r²SCAN run on silicon dangling bond with three silicon neighbors after hydrogen addition, close to the interface of HfO2 with Si(001), 0.6 Å into the Si from interface 1, the upper (001) face of Si against HfO2 (remark: one site in one model; a lower structure may be missing; the same calculation in HSE06 missed its lab check) finished: energy released on trapping interstitial hydrogen from 7.9 Å inside the silicon (positive if bound, Fermi energy at the silicon valence band top) = 2.01 eV, hydrogen binding energy relative to its interstitial position 7.9 Å into the silicon (Fermi energy at the centre of the Si band gap, positive if favourable) = 2.39 eV, binding energy relative to interstitial H at a depth of 7.9 Å in the Si (positive if bound) with the Fermi level at the Si conduction band minimum = 2.26 eV